DFT results

Task: estimate the transition-state theory on rev-vdW-DF2//r2SCAN+rVV10 result for the reaction CoCp(CO)2 → Co(C5H5)(CO)* + CO (CoCp(CO)2 = dicarbonyl(cyclopentadienyl)cobalt) at a full inhibitor layer of bis(dimethylamino)dimethylsilane (bound by SiMe2(NMe2)2 + H* → SiC4H12N* + C2H7N; 2.1 per nm²), less one molecule per cell, on a-SiO₂ with an OH site density of 4.1 sites/nm² (1.45 nm² cell, gas at 10 Pa) (remark: not checked against measurements; one patch of a glass that a learned potential made; the reference layer relaxed to a lower form; the slab has a lower form; with estimated vibrations).
Answer: log10 of the site-normalized net reaction rate in s⁻¹ at 150 °C, with competing channels neglected -20.1, log10 of the site-normalized net reaction rate in s⁻¹ at 250 °C, with competing channels neglected -16.2 and log10 of the site-normalized net reaction rate in s⁻¹ at 350 °C, with competing channels neglected -13.6

Q: What does r2SCAN+rVV10 give for the reaction [CH3O3S]* + Ru(tmm)(CO)3 → [CH3O3S]Ru(tmm)(CO)2* + CO (Ru(tmm)(CO)3 = tricarbonyl(trimethylenemethane)ruthenium) at a full inhibitor layer of methanesulfonic acid (bound by MeSO3H → CH3SO3* + ½ H2; 5.6 per nm²), less one molecule per cell, on pristine (100) surface of TiN (1.78 nm² cell) (remark: not checked against measurements; its electronic state is in doubt)?
A: The ΔE_rxn (separated reactants → adsorbed products) is 0.16 eV.

Q: What does transition-state theory on r2SCAN+rVV10 give for the reaction HfCp(OMe)3 → Hf(C5H5)(OMe)2* + OMe* (HfCp(OMe)3 = (cyclopentadienyl)trimethoxohafnium) at a full inhibitor layer of acetic acid (bound by AcOH → C2H3O2* + ½ H2; 6.7 per nm²) on clean copper (111) surface (1.48 nm² cell, gas at 10 Pa) (remark: not checked against measurements; an unconfirmed saddle; the inhibitors move aside, over an unknown barrier; with estimated vibrations)?
A: The log10 of the site-normalized net reaction rate in s⁻¹ at 150 °C, with competing channels neglected is -21.2, the log10 of the site-normalized net reaction rate in s⁻¹ at 250 °C, with competing channels neglected is -17.9 and the log10 of the site-normalized net reaction rate in s⁻¹ at 350 °C, with competing channels neglected is -16.1.

Task: estimate the transition-state theory on HSE06-D3(BJ)//r2SCAN+rVV10 result for MoO2Cl2 adsorbed on a full inhibitor layer of (dimethylamino)trimethylsilane (bound by SiMe3(NMe2) + F* → C2H6N* + SiC3H9F; 2.5 per nm²), less one molecule per cell, on a-HfO₂ surface covered with fluorine at 6.7 atoms/nm² (1.19 nm² cell, gas at 10 Pa) (remark: not checked against measurements; one patch of a glass that a learned potential made; the slab has a lower form; with estimated vibrations).
Answer: common logarithm of the fraction of sites occupied by the intact molecule at equilibrium at 400 °C, disregarding reactions -3.4

Task: estimate the transition-state theory on r2SCAN+rVV10 result for the reaction RuO4 → RuO3* + O* (opening one of the surface's Si-Si bonds, with one of its O inserted into a bond of the surface) on dimerized Si(100)-(2×1) surface saturated with one Cl atom per dimer atom (1.18 nm² cell, gas at 10 Pa) (remark: this method missed its lab check on sticking probabilities; a higher saddle may lie on the way; a lower, reacted state exists; a structure isn't fully relaxed).
Answer: log10 of the reactive sticking coefficient at 250 °C 0.0

Task: estimate the optB88-vdW//r2SCAN+rVV10 result for the reaction [C4H6O2]H* + RuO4 → [C4H6O2]ORuO2(OH)* at a full inhibitor layer of butanoic acid (bound by nPrCOOH → C4H7O2* + ½ H2; 6.3 per nm²) on clean ruthenium (0001) surface (1.57 nm² cell) (remark: not checked against measurements; an unconfirmed saddle; the adsorbed precursor is ionized, so this holds only at about one per cell).
Answer: surface reaction barrier starting from the adsorbed state 1.40 eV

Task: estimate the r2SCAN+rVV10 result for the reaction Ge-H* + SiHCl3 → Ge-SiHCl2* + HCl on dimerized Ge(100)-(2×1) surface saturated with one H atom per dimer atom (1.28 nm² cell).
Answer: Si-Ge distance of the bond formed in the reaction, in the product geometry 2.37 Å

Q: What does transition-state theory on optB88-vdW//r2SCAN+rVV10 give for bis(cyclopentadienyl)dihydridomolybdenum adsorbed on a full inhibitor layer of butanethiol (bound by BuSH → C4H9S* + ½ H2; 6.1 per nm²) on clean tungsten (110) surface (1.48 nm² cell, gas at 10 Pa) (remark: not checked against measurements; with estimated vibrations)?
A: The common logarithm of the fraction of sites occupied by the intact molecule at equilibrium at 250 °C, disregarding reactions is -9.2.

Q: What does ωB97M-V//r2SCAN+rVV10 give for the reaction [C2H3O2]* + MoCp2H2 → H* + [C2H3O2]MoH(C5H5)2 (MoCp2H2 = bis(cyclopentadienyl)dihydridomolybdenum) at a full inhibitor layer of acetic acid (bound by AcOH + NH2* → C2H3O2* + NH3; 4.3 per nm²), less one molecule per cell, on a-Si₃N₄ with an areal density of 4.3 per nm² for NH₂ and 4.3 per nm² for NH (1.16 nm² cell) (remark: not checked against measurements; its edge-sharing tetrahedra may be unusually reactive; one patch of a glass that a learned potential made; the slab has a lower form)?
A: The ΔE_rxn (separated reactants → adsorbed products) is 0.37 eV and the net reaction energy with reactants and products at infinite separation is 1.59 eV.

Task: estimate the r2SCAN+rVV10 result for the reaction O-[C3H9Si]* + InMe3 → O-InMe2* + [C3H9Si]Me (InMe3 = trimethylindium) at a full inhibitor layer of (dimethylamino)trimethylsilane (bound by SiMe3(NMe2) + H* → SiC3H9* + C2H7N; 2.7 per nm²) on amorphous Al2O3 with 7.2 OH per nm² (1.11 nm² cell) (remark: one patch of a glass that a learned potential made; the slab has a lower form).
Answer: reacting Si-C distance at the transition state 2.25 Å, reacting In-O distance at the transition state 2.17 Å, reacting Si-O distance at the transition state 1.78 Å and reacting In-C distance at the transition state 2.46 Å

Task: estimate the transition-state theory on HSE06-D3(BJ)//r2SCAN+rVV10 result for the reaction Ru(C6H6)(chd·H)* + H2 → RuH(C6H6)* + chd·H2 on a-TiO₂/O-Ru(C₆H₆)(chd·H)* with 4.1 OH nm⁻², formed via O-H* + Ru(C₆H₆)(chd) → O-Ru(C₆H₆)(chd·H)* (1.46 nm² cell, gas at 10 Pa) (remark: not checked against measurements; one patch of a glass that a learned potential made).
Answer: Arrhenius activation energy for product desorption into the gas phase at 250 °C 0.62 eV and log10[k_des(product) (s⁻¹)] at 250 °C 10.6

Task: estimate the r2SCAN+rVV10 result for H2 adsorbed on a full inhibitor layer of ethanol (bound by EtOH + OH* → C2H5O* + H2O; 4.5 per nm²) on hydroxylated m-ZrO₂(1̄11) with 4.5 bridging OH/nm² (1.33 nm² cell).
Answer: difference in cell dipole moment, after minus before adsorption (positive if its positive end points outward) -0.01 e Å, zero-point energy correction to the adsorption energy 0.07 eV and harmonic entropy change of adsorption, ΔS_ads(250 °C, 1 bar) -87 J/(mol K)

Q: What does transition-state theory on optB88-vdW//r2SCAN+rVV10 give for the reaction Ru(tmm)(CO)3 → Ru(tmm)(CO)2* + CO (Ru(tmm)(CO)3 = tricarbonyl(trimethylenemethane)ruthenium) at a full inhibitor layer of ethanol (bound by EtOH + OH* → C2H5O* + H2O; 3.4 per nm²) on amorphous MoO3 with 4.1 OH per nm² (a model of molybdenum's native oxide) (1.46 nm² cell, gas at 10 Pa) (remark: not checked against measurements; a structure isn't fully relaxed; from a constrained structure, not a true saddle; one patch of a glass that a learned potential made; with estimated vibrations)?
A: The log10 of the site-normalized net reaction rate in s⁻¹ at 150 °C, with competing channels neglected is -9.7, the log10 of the site-normalized net reaction rate in s⁻¹ at 250 °C, with competing channels neglected is -7.8 and the log10 of the site-normalized net reaction rate in s⁻¹ at 350 °C, with competing channels neglected is -6.5.